Computed values

Q: What does HSE06 give for IrV2B2 [Pnnm] (r2SCAN structure, axes c < a < b)?
A: The areal ballistic conductance for transport normal to the (001) plane is 0.621 ×10¹⁵ S/m², the areal ballistic conductance for transport normal to the (100) plane is 0.441 ×10¹⁵ S/m², the areal ballistic conductance for transport normal to the (010) plane is 0.504 ×10¹⁵ S/m², the areal ballistic conductance for transport normal to the (110) plane is 0.457 ×10¹⁵ S/m², the areal ballistic conductance for transport normal to the (101) plane is 0.594 ×10¹⁵ S/m² and the areal ballistic conductance for transport normal to the (011) plane is 0.617 ×10¹⁵ S/m².

Task: estimate the LAK result for Au2Sr [Imma] (r2SCAN structure, axes a < b < c).
Answer: areal ballistic conductance for transport normal to the (001) plane 0.378 ×10¹⁵ S/m², areal ballistic conductance for transport normal to the (100) plane 0.394 ×10¹⁵ S/m², areal ballistic conductance for transport normal to the (010) plane 0.279 ×10¹⁵ S/m², areal ballistic conductance for transport normal to the (110) plane 0.389 ×10¹⁵ S/m², areal ballistic conductance for transport normal to the (101) plane 0.394 ×10¹⁵ S/m² and areal ballistic conductance for transport normal to the (011) plane 0.340 ×10¹⁵ S/m²

Q: What does r2SCAN give for GaAuZr [P-6m2] (r2SCAN structure)?
A: The areal ballistic conductance for transport normal to the (0001) plane is 0.190 ×10¹⁵ S/m², the areal ballistic conductance for transport normal to the (10-10) plane is 0.176 ×10¹⁵ S/m², the areal ballistic conductance for transport normal to the (11-20) plane is 0.178 ×10¹⁵ S/m² and the areal ballistic conductance for transport normal to the (10-11) plane is 0.189 ×10¹⁵ S/m².

Task: estimate the PBEsol result for Ca [Im-3m] (r2SCAN structure) (remark: the lattice has imaginary phonons at 295 K in one or more functionals).
Answer: areal ballistic conductance for transport normal to the (001) plane 0.596 ×10¹⁵ S/m², areal ballistic conductance for transport normal to the (110) plane 0.577 ×10¹⁵ S/m² and areal ballistic conductance for transport normal to the (111) plane 0.547 ×10¹⁵ S/m²

Task: estimate the LAK result for YWC2 [Pnma] (r2SCAN structure, axes b < a < c).
Answer: areal ballistic conductance for transport normal to the (111) plane 0.368 ×10¹⁵ S/m²

Q: What does HSE06 give for half-Heusler PdMgSb (remark: not checked against measurements)?
A: The areal ballistic conductance for transport normal to the (001) plane is 0.652 ×10¹⁵ S/m², the areal ballistic conductance for transport normal to the (110) plane is 0.641 ×10¹⁵ S/m², the areal ballistic conductance for transport normal to the (111) plane is 0.674 ×10¹⁵ S/m² and the orientation-averaged ballistic conductance per unit area is 0.657 ×10¹⁵ S/m².

Task: estimate the RPBE result for Au2YSi2 [I4/mmm] (remark: not checked against measurements).
Answer: areal ballistic conductance for transport normal to the (001) plane 0.449 ×10¹⁵ S/m², areal ballistic conductance for transport normal to the (100) plane 0.422 ×10¹⁵ S/m², areal ballistic conductance for transport normal to the (110) plane 0.419 ×10¹⁵ S/m², areal ballistic conductance for transport normal to the (101) plane 0.435 ×10¹⁵ S/m², areal ballistic conductance for transport normal to the (111) plane 0.424 ×10¹⁵ S/m² and orientation-averaged ballistic conductance per unit area 0.440 ×10¹⁵ S/m²

Q: What does HSE06 give for PtBiTe [P213] (r2SCAN structure) (remark: without dispersion, so weakly bound layers or chains may lie too far apart)?
A: The areal ballistic conductance for transport normal to the (001) plane is 0.395 ×10¹⁵ S/m², the areal ballistic conductance for transport normal to the (110) plane is 0.367 ×10¹⁵ S/m² and the areal ballistic conductance for transport normal to the (111) plane is 0.370 ×10¹⁵ S/m².

Q: What does PBEsol give for Sn2Ni2La [I4/mmm] (r2SCAN structure)?
A: The areal ballistic conductance for transport normal to the (001) plane is 0.660 ×10¹⁵ S/m², the areal ballistic conductance for transport normal to the (100) plane is 0.567 ×10¹⁵ S/m², the areal ballistic conductance for transport normal to the (110) plane is 0.560 ×10¹⁵ S/m², the areal ballistic conductance for transport normal to the (101) plane is 0.612 ×10¹⁵ S/m² and the areal ballistic conductance for transport normal to the (111) plane is 0.584 ×10¹⁵ S/m².

Q: What does LAK give for rock-salt TaC [Fm-3m] (r2SCAN structure)?
A: The areal ballistic conductance for transport normal to the (001) plane is 0.946 ×10¹⁵ S/m², the areal ballistic conductance for transport normal to the (110) plane is 1.08 ×10¹⁵ S/m² and the areal ballistic conductance for transport normal to the (111) plane is 1.15 ×10¹⁵ S/m².

Q: What does r2SCAN give for CaLiGe2 [Pnma] (r2SCAN structure, axes b < a < c)?
A: The areal ballistic conductance for transport normal to the (111) plane is 0.322 ×10¹⁵ S/m².

Q: What does r2SCAN give for Al3AuLa [I4mm] (r2SCAN structure)?
A: The areal ballistic conductance for transport normal to the (001) plane is 0.314 ×10¹⁵ S/m², the areal ballistic conductance for transport normal to the (100) plane is 0.345 ×10¹⁵ S/m², the areal ballistic conductance for transport normal to the (110) plane is 0.319 ×10¹⁵ S/m², the areal ballistic conductance for transport normal to the (101) plane is 0.348 ×10¹⁵ S/m² and the areal ballistic conductance for transport normal to the (111) plane is 0.325 ×10¹⁵ S/m².